crystal  case  method  remark  result
an isolated pair of neutral F and In atoms  lowest electronic state found, relative to the separate atoms  scalar-relativistic CCSD(T)  not checked against measurements  V(r = 0.5 Å) 885.6 eV; V(r = 0.6 Å) 494.3 eV; V(r = 0.7 Å) 290.5 eV; V(r = 0.8 Å) 177.7 eV; V(r = 0.9 Å) 112.1 eV; V(r = 1 Å) 71.28 eV
an isolated pair of neutral F and Lu atoms  lowest electronic state found, relative to the separate atoms  scalar-relativistic PBE0  not checked against measurements  V(r = 0.5 Å) 926.7 eV; V(r = 0.6 Å) 503.0 eV; V(r = 0.7 Å) 278.0 eV; V(r = 0.8 Å) 157.4 eV; V(r = 0.9 Å) 91.32 eV; V(r = 1 Å) 53.67 eV
manganese–gallium neutral-atom pair in isolation  lowest-energy state found, with respect to the isolated atoms  scalar-relativistic LDA  not checked against measurements  V(r = 2 Å) -0.947 eV; V(r = 2.2 Å) -1.468 eV
an isolated pair of neutral Cr and Br atoms  lowest electronic state found, relative to the separate atoms  scalar-relativistic CCSD(T)  not checked against measurements  V(r = 0.4 Å) 2722.5 eV; V(r = 0.45 Å) 1904.8 eV; V(r = 0.5 Å) 1378.1 eV; V(r = 0.6 Å) 785.8 eV; V(r = 0.7 Å) 476.9 eV; V(r = 0.8 Å) 295.1 eV
isolated system of two neutral rhodium atoms  lowest-energy state found, with respect to the isolated atoms  scalar-relativistic PBE0  not checked against measurements  V(r = 1.4 Å) 25.62 eV; V(r = 1.5 Å) 14.48 eV; V(r = 1.6 Å) 7.457 eV; V(r = 1.8 Å) 0.829 eV; V(r = 2 Å) -1.115 eV; V(r = 2.2 Å) -1.697 eV
an isolated pair of neutral Ca and Hg atoms  lowest electronic state found, relative to the separate atoms  scalar-relativistic r2SCAN  not checked against measurements  V(r = 1.3 Å) 50.91 eV; V(r = 1.4 Å) 35.05 eV; V(r = 1.5 Å) 24.50 eV; V(r = 1.6 Å) 17.39 eV; V(r = 1.8 Å) 8.958 eV; V(r = 2 Å) 4.652 eV
lithium–aluminum neutral-atom pair in isolation  lowest-energy state found, with respect to the isolated atoms  scalar-relativistic CCSD(T)  not checked against measurements  V(r = 0.25 Å) 641.6 eV; V(r = 0.3 Å) 457.8 eV; V(r = 0.35 Å) 343.4 eV; V(r = 0.4 Å) 260.9 eV; V(r = 0.45 Å) 198.2 eV; V(r = 0.5 Å) 150.7 eV
strontium–mercury neutral-atom pair in isolation  lowest-energy state found, with respect to the isolated atoms  scalar-relativistic Hartree-Fock  not checked against measurements  V(r = 0.35 Å) 10326.0 eV; V(r = 0.4 Å) 7125.2 eV; V(r = 0.45 Å) 5007.4 eV; V(r = 0.5 Å) 3560.3 eV; V(r = 0.6 Å) 1934.5 eV; V(r = 0.7 Å) 1136.0 eV